compound	symmetry	case	method	remark	result
indium nitride	P63mc, no. 186	interstitial He at the inversion domain boundary of the type IDB* on (10-10), charge 0	PBEsol on r2SCAN geometries	not checked against measurements	segregation energy at the lowest-energy site in the fault (negative = bound) -0.246 eV
the gas-phase reaction Ir(MeCp)(cod) → IrH(cod) + cyclo[C(CH2)CHCHCHCH]	-	cod: 1,5-cyclooctadiene	r2SCAN-D4//PBE0-D3(BJ)	not checked against measurements	reaction enthalpy at 298 K 346.3 kJ/mol
amorphous In-Zn-O with In:Zn = 1:5	-	In atom (bonded to 5 O at 2.04 to 2.60 Å), defect-free, quenched sample 1	LAK on r2SCAN geometries	such values missed their lab check, which had only other elements; a learned potential made the glass	¹¹⁵In nuclear quadrupole coupling constant (C_Q) 282 MHz
CH3CH2CH on the mixed nitrogen/titanium-terminated TiN (100) surface	-	-	rev-vdW-DF2	-	q_Bader(ads) -0.13 e; adsorption-induced work function change at a coverage of one adsorbate per 1.07 nm² -0.16 eV; highest adsorbate normal-mode frequency (harmonic approximation) 3004 1/cm
a-InGaZnO4 obtained at a quenching rate of 3 K ps⁻¹	-	In atom (with a share of the trapped electrons; neighbours O at 2.07, 2.14, 2.20, 2.28 and 2.43 Å; nearest metal In at 2.85 Å; 1.89 Å from the defect) at an O vacancy holding one H (charge -1; as H on metal; the missing O was bonded to 3 In; nearest metals In at 1.9 Å, In at 1.9 Å, In at 2.0 Å, Zn at 2.9 Å and Ga at 3.5 Å)	r²SCAN	a learned potential made the glass; metals trap two of the electrons, and in HSE06 such forms are almost never as stable as charge +1; includes a lasting rearrangement of the glass	gain ΔNs in sphere-integrated s-state occupation, referenced to the same atom in the defect-free system 0.07
adsorbed Mo(CH2CHCHCH2)2 on Mo(110)	-	-	RPBE//rev-vdW-DF2	the same calculation in rev-vdW-DF2 missed its lab check	ΔEf (vs. Mo(s), CH4(g), H2(g)) 8.32 eV
amorphous SiO2 with 4.1 OH per nm²	-	surface O atom (bonded to Si, and to Hf of the adsorbate; 0.5 Å below the adsorbate-free surface's top heavy atom; one of 2 alike) beside the adsorbed product of the step O-H* + O-HfI3* → (O)2HfI2* + HI (earlier: HfI4 binds at O-H and loses I as HI), coverage 0.69 per nm²	r2SCAN+rVV10	one small patch, and a learned potential made the glass; the surface is metastable, as it has a lower form; the product may have lower forms	oxygen–silicon bond length 1.62 Å; length of the O-Hf bond to the adsorbed species 1.89 Å
the gas-phase reaction BiH2I → BiH2 + I	-	-	PBE0-D3(BJ)	not checked against measurements	bond dissociation enthalpy, ΔH_298 199.8 kJ/mol; reaction entropy change at 298 K, 1 bar 116 J/(mol K)
reaction Ni(Me-amd)2(g) + 2 SiH3N(CH3)2(g) → NiSi2(s) + 2 CH3NC(CH3)NCH2(g) + 2 CH3NCH2(g) + 5 H2(g)	-	Me-amd: N,N'-dimethylacetamidinate	ωB97M(2) with measured sublimation enthalpies and rev-vdW-DF2's formation energy of the solid	the same calculation in ωB97M-V missed its lab check	enthalpy of reaction at 298 K 3.71 eV
gas-phase dissociative ionization e⁻ + n-C3F7OCF=CF2 → CF3CFCF2OCFCF2 + F⁺ + 2 e⁻	-	parent molecule: perfluoro(propyl vinyl ether)	PBE0-D3(BJ)//ωB97X-D3(BJ)	-	0 K thermochemical threshold energy 22.22 eV
amorphous phase of In-Ga-Zn-O with 10:1:1 cation stoichiometry	-	In atom (bonded to 6 O; 3.15 Å from the defect) at an O vacancy holding two H (charge 0; as two H on metals; the missing O was bonded to 2 In, 1 Ga and 1 Zn; nearest metals Ga at 2.2 Å, Zn at 2.2 Å, In at 2.2 Å, In at 2.3 Å and In at 3.6 Å)	r²SCAN	such values missed their lab check, which had only other elements; a learned potential made the glass	¹¹⁵In nuclear quadrupole coupling constant (C_Q) -137 MHz; electric-field-gradient (EFG) asymmetry η 0.85
chlorinated monoclinic HfO2(-111), with 9.2 Cl per nm²	-	reaction Hf* + 4 Cl* + 4 C2H6(g) → Hf vacancy + Hf(C2H5)4(g) + 4 HCl(g) at a top Hf atom (originally bonded to 4 O and 3 Cl), 1.31 nm² cell	RPBE//r2SCAN+rVV10	r2SCAN+rVV10 missed its lab check on which materials etch; includes the strain of a crowded layer; may include a rearrangement of the surface	overall reaction energy, normalised to the number of atoms removed 6.81 eV